Simulation summary

surface reaction SiICH3* → CH3* + SiI* on the Si termination of TiSi(210) indexed with b < c < a by harmonic transition-state theory on optB88-vdW//rev-vdW-DF2 (remark: the same calculation in rev-vdW-DF2 missed its lab check on barriers) -> decadic logarithm of the forward rate coefficient in s⁻¹ at 200 °C 0.8, decadic logarithm of the forward rate coefficient in s⁻¹ at 300 °C 3.0, decadic logarithm of the forward rate coefficient in s⁻¹ at 400 °C 4.5, lg(k_rev/s⁻¹) at 300 °C, site-normalised, unit coverages 9.3
Si(111) bearing one H per top Si atom, following adsorption of 5.2 HCl per nm², cell area 1.15 nm² by r²SCAN+rVV10 (remark: a rebuilt layer, which a real surface needn't reach) -> mean Bader charge before the modification (lifted surface Si bonded to 2 Cl and 1 H of the added atoms) -0.01 e, mean length of the intact back bonds to Si before the modification (lifted surface Si bonded to 2 Cl and 1 H of the added atoms) 2.346 Å, mean length of the intact back bonds to Si after the modification (lifted surface Si bonded to 2 Cl and 1 H of the added atoms) 2.340 Å
an extra Au atom in amorphous Ni50Zr50, relaxed from the largest voids, mean over sites by RPBE on r²SCAN geometries (remark: the same calculation in r2SCAN missed its lab check; a learned potential made the glass; other atoms move most in some hops; single hops understate the barrier to diffusion) -> minimum migration energy for one hop 1.08 eV
Ce-substituted Pca2₁ Hf0.5Zr0.5O2, 6.25% of cation sites, Hf15Zr15Ce2O64 SQS (one configuration), (111) film strained biaxially by +2%, collective polarization reversal, o-t-o path by r²SCAN+rVV10 (remark: the tetragonal structure is distorted) -> transition-state volume per cation 34.59 Å3, calculated energy gap (at the transition state) 2.46 eV
second intermediate in the aqueous cleavage of the Ge-Si bond of Ge(SiH3)2(OH)-SiH3 (a cluster model of SiGe) by F⁻, 3 further explicit waters, etchant at 1 mol/L, associative path; at this point: with the bond broken and a new group on the center by B3LYP-D4/C-PCM -> length of the Ge–Si bond to the leaving group 3.538 Å, internuclear separation R(Ge–F) of the new bond 1.858 Å, angle of the new bond relative to the bond to the leaving group 158 deg
aqueous half-reaction [CuF3(H2O)]⁻ + e⁻ ⇌ [CuF3]²⁻ + H2O by PBE0-D3(BJ)/SMD//B3LYP-D4 with no outer waters and a literature proton hydration energy (remark: the same calculation in ωB97M-V/SMD missed its lab check; the method's mean absolute error on like measurements is 0.38 V) -> standard reduction potential vs. SHE -0.64 V
fluorinated silica glass (SiOF) at 7 at.% F (simulated as Si36F8O68), reaction Si-O + HCl → Si-Cl + H-O of one molecule with one Si-O bond, single typical site: bond length 1.6 Å, Si under attack with 3 O and 1 F neighbors, departing O with 2 Si neighbors and a bond angle of 136° by r²SCAN+rVV10 (remark: this method missed its lab check on reaction energies; the glass is a bond-switching model) -> reaction Gibbs energy at 25 °C and 1 bar partial pressure of each gas 1.24 eV, reaction Gibbs energy at 400 °C and 1 bar partial pressure of each gas 1.80 eV, reaction Gibbs energy at 900 °C and 1 bar partial pressure of each gas 2.52 eV
gaseous Mn(MeCp)(CO)3, name: tricarbonyl(methylcyclopentadienyl)manganese by PBE0-D3(BJ)//ωB97X-D3(BJ) (remark: not checked against measurements; the double hybrid and the other functionals disagree) -> vertical ionisation energy (VIE) 7.81 eV
reaction HBr* → Br* + H* on Si-terminated C54-TiSi2(111) precovered with 8.8 Br per nm², A = 1.36 nm² by harmonic transition-state theory on optB88-vdW//rev-vdW-DF2 (remark: the same calculation in rev-vdW-DF2 missed its lab check on clean surfaces' barriers; the surface itself rearranges; the layer has a lower arrangement that the search missed; the layer rearranges into a higher form than its reference, and a lower one may exist; the search may have missed a lower arrangement of the layer; may include a further rebuilding of the surface; the layer is metastable) -> lg(k_rev/s⁻¹) at 300 °C, site-normalised, unit coverages -2.9
gaseous HCN, name: hydrogen cyanide by PBE0-D3(BJ)//ωB97X-D3(BJ) -> vertical ionisation energy (VIE) 13.65 eV, adiabatic ionization energy 13.39 eV
the aqueous cleavage of the Si-C bond of Si(OH)3-CH2CH2SiH3 (a cluster model of SiC or SiCO) by OH⁻, 3 further explicit waters, etchant at 1 mol/L, associative path by ωB97M-V/SMD//B3LYP-D4 (remark: this method missed its lab check) -> G_rel of the reactant complex (RC) at 25 °C, with the infinitely separated reactants set to zero -13.6 kJ mol⁻¹, relative Gibbs energy of TS1 (Si-O formation, 25 °C, separated reactants taken as zero) 53.1 kJ mol⁻¹, Gibbs free energy of the intermediate (adduct) relative to the separated reactants at 25 °C 28.4 kJ mol⁻¹, Gibbs free energy of TS2 (Si–C bond cleavage with H transfer) relative to the separated reactants at 25 °C 130.7 kJ mol⁻¹, ΔG_PC relative to isolated reactants (T = 25 °C) -105.3 kJ mol⁻¹
Co1 Si1 (P213), suspended (100)-oriented film, 0.66 nm in thickness,, 12-atomic-layer slab, both sides Co/Si-terminated and cleaved 0.87 Å above the next Co/Si plane, top side covered by an ordered H overlayer (5.2 atoms nm⁻²), at 300 K, current parallel to the less conductive in-plane <100> axis by RPBE on rescaled r²SCAN geometries (remark: not checked against measurements; for the clean film: functionals differ widely on its moments; for the clean film: very sensitive to the Fermi level) -> G_bal/G_bal,clean along the same crystal direction 1.15
one I atom filling a single Rh vacancy 2.3 Å beneath the Al/Rh-terminated (110) facet of RhAl by RPBE on rescaled rev-vdW-DF2 geometries (remark: the same calculation in rev-vdW-DF2 missed its lab check on pure metals; metastable, as a structure with a displaced host atom lies over 1 eV lower) -> energy to replace one rhodium atom with iodine, referred to gaseous HI less half a molecule of H2 and to solid rhodium 6.06 eV, energy change on moving the impurity to this site from an equivalent site 4.3 Å below the surface -1.25 eV
polar orthorhombic (Pca21) ZrO2 with La on 6.25% of the cation sites, Si on 3.12% of the cation sites and compensating vacancies on 1.56% of the O sites, stress-free, one quasi-random Zr29La2SiO63 cell, lowest unconstrained path found for polarization reversal in 32 formula units by r²SCAN+rVV10 -> transition-state volume per cation 34.52 Å3, calculated energy gap (at the transition state) 4.04 eV
isolated neutral Ca–Ir diatomic system, lowest unrestricted SCF solution located by scalar-relativistic r²SCAN -> ⟨S²⟩(R = 0.7 Å) 0.75, ⟨S²⟩(R = 0.8 Å) 0.75, ⟨S²⟩(R = 0.9 Å) 0.75, ⟨S²⟩(R = 1 Å) 0.75, ⟨S²⟩(R = 1.1 Å) 0.75, ⟨S²⟩(R = 1.2 Å) 0.76
gaseous Rh(acac)2⁺, singlet, cation of: bis(acetylacetonato)rhodium by ωB97M-V//ωB97X-D3(BJ) (remark: a ground state's spin is unsure) -> ΔE(singlet → triplet) excluding zero-point energy 0.08 eV
monoclinic HfO2, F_O-F_i pair, charge 0, on the O site with 3 Hf at 2.04 to 2.14 Å, atom: F with 3 Hf at 2.19 to 2.32 Å, 1 F at 2.21 Å and 5 O at 2.37 to 2.60 Å, part of the defect by HSE06 ΔSCF on r²SCAN geometries (remark: such values missed their lab check, which had only other elements) -> F 1s XPS chemical shift vs. F on the O site (q = +1) -1.10 eV
gas-phase dissociation In(NHMe)⁺ → In + NHMe⁺ (rearranged) by ωB97M-V//ωB97X-D3(BJ) (remark: not checked against measurements) -> ΔE_diss(0 K) 1.36 eV
isolated neutral I–Bi diatomic system, lowest unrestricted SCF solution located by scalar-relativistic r²SCAN -> 2M_S at R = 0.4 Å 2, 2M_S at R = 0.45 Å 2, 2M_S at R = 0.5 Å 2, 2M_S at R = 0.7 Å 2, 2M_S at R = 0.8 Å 4, 2M_S at R = 0.9 Å 2
amorphous HfOF2, reaction Hf(hfac)3* + F* + Hhfac(g) → Hf(hfac)4* + HF(g) at a top Hf atom (originally bonded to 6 F), cell area 1.39 nm² by RPBE//r²SCAN+rVV10 (remark: not checked against measurements; a state may be metastable; crowded by its periodic images; one site of one small amorphous model) -> reaction energy for uptake of the ligand 0.40 eV
bare zinc-blende ZnS(110), surface Zn atom (bonded to 3 S; 0.5 Å below the surface's top heavy atom; one of 6 alike) by r²SCAN ΔSCF on r²SCAN+rVV10 geometries (remark: its lab check passed, but had no case like this) -> Zn 2p3/2 chemical shift referenced to the substrate's own Zn 2p3/2 line 0.34 eV, initial-state part of BE(Zn 2p3/2) − BE(substrate Zn 2p3/2) 0.10 eV, screening component of the substrate-referenced zinc 2p3/2 binding-energy shift 0.24 eV
Al (Fm-3m), in tension along [100], other stresses relaxed by DFT (r2SCAN) -> lateral strain normal to both the tensile axis and [010] at 1% elongation -0.3 %, lateral strain normal to both the tensile axis and [010] at 2.5% elongation -0.7 %, lateral strain normal to both the tensile axis and [010] at 5% elongation -1.4 %, lateral strain normal to both the tensile axis and [010] at 7.5% elongation -1.9 %, lateral strain normal to both the tensile axis and [010] at 10% elongation -2.3 %, lateral strain normal to both the tensile axis and [010] at 12.5% elongation -2.7 %
Ga1 N1, P_N-Ga_i pair, charge +3, atom: P with 5 Ga at 2.24 to 2.42 Å, part of the defect by r²SCAN ΔSCF (remark: such values missed their lab check, which had only other elements) -> P 2p XPS chemical shift vs. P on the Ga site (q = +2) -4.35 eV, initial-state P 2p binding-energy shift with respect to the P_Ga defect with charge +2 -3.75 eV, final-state relaxation contribution to the P 2p BE shift (reference: P on the Ga sublattice at charge +2) -0.60 eV
La3 Te4 (I-43d), crystal structure from r2SCAN by PBEsol + Boltzmann transport with a constant mean free path (remark: not checked against measurements; without dispersion, so weakly bound layers or chains may lie too far apart) -> transverse Lorentz-force magnetoresistance Δρ/ρ (mean over three axes, B × MFP = 100 T nm) 0.89 %, transverse Lorentz-force magnetoresistance Δρ/ρ (mean over three axes, B × MFP = 1000 T nm) 18 %, three-axis-averaged longitudinal orbital magnetoresistance at Bλ = 100 T·nm 0.40 %, three-axis-averaged longitudinal orbital magnetoresistance at Bλ = 1000 T·nm 5.8 %
non-defect Si-O bond near the interface of a-SiO2 covered by a-La2O3, 2.7 Å into the amorphous SiO2 from interface 1, total charge 0, reaction: Si-O + H2O → Si-OH + H-O by DFT (r2SCAN) (remark: one path at one site in one model; more than one step, with one saddle converged; only H's modes are counted, with one too many at the saddle; not checked against measurements) -> zero-point energy of the transition state minus that of the reactant state, with hydrogen 0.002 eV, zero-point energy correction to the forward activation energy, with deuterium 0.001 eV, zero-point energy correction to the reverse barrier for hydrogen 0.023 eV, ΔZPE‡_rev (D) 0.016 eV, zero-point energy contribution to ΔE of reaction, with hydrogen -0.021 eV, reaction ZPE change, products minus reactants, with D -0.015 eV
rupture of the Si–N linkage upon HF2⁻ attack on Si(OH)3–N(SiH3)2 (a molecular model of silicon nitride) in aqueous media, 3 additional explicit water molecules, 1 M etchant, associative mechanism by DLPNO-CCSD(T)/CBS//B3LYP-D4 plus ωB97M-V/SMD solvation (remark: this method missed its lab check) -> ΔG_PC relative to isolated reactants (T = 25 °C) -28.8 kJ mol⁻¹
NH2(ads) → NH(ads) + H(ads) on the Pt(111) surface by rev-vdW-DF2 (remark: not checked against measurements) -> surface reaction energy ΔE, each adsorbate in its own cell -0.10 eV
elementary step cyclo[CH(O)CH2CH2CHCHCH]* → 1,3-CHD* + O* over W(110), chd: 1,3-cyclohexadiene by optB88-vdW//rev-vdW-DF2 (remark: the same calculation in rev-vdW-DF2 missed its lab check) -> forward activation barrier from the adsorbed reactant 0.27 eV
4H-SiC, Ag_Si center, 2b site, 4 C neighbours, mean distance 1.89 Å, μ_i = μ_i(elemental phase) by hybrid DFT (HSE06) (remark: not checked against measurements) -> formation energy ΔE_f with the Fermi level at the center of the bandgap 7.11 eV, stable charge state q at midgap E_F -1 e, formation energy at the VBM for charge state +1 6.88 eV, formation energy at the VBM for charge state 0 7.21 eV, formation energy at the VBM for charge state -1 8.67 eV, formation energy at the VBM for charge state -2 10.74 eV
β-MoSi2 (P6222), interstitial As by hybrid DFT (HSE06) -> nearest-neighbor As-Si distance (charge state -1) 2.11 Å
hydroxylated m-ZrO2(-111) (4.5 bridging OH nm⁻²), reaction O-Zr(NEtMe)3* + H2O → O-Zr(NEtMe)2(OH)* + HNEtMe (co-reactant's ligand exchange; following O-H* + Zr(NEtMe)4 → O-Zr(NEtMe)3* + HNEtMe; the grafted Zr is bonded to two O of the surface), surface supercell of 1.33 nm² by r²SCAN+rVV10 -> transition-state Bader charge of the reacting Zr atom 2.51 e, transition-state Bader charge of the reacting N atom -1.24 e, transition-state Bader charge of the reacting O atom -1.23 e, transition-state Bader charge of the reacting H atom 0.56 e
reaction ZrCp2* → Zr(cyclo[CCHCHCHCH])(Cp)* + H* on Si-terminated ZrSi2(021) (axes c < a < b) by RPBE//rev-vdW-DF2 -> forward activation barrier from the adsorbed reactant 0.52 eV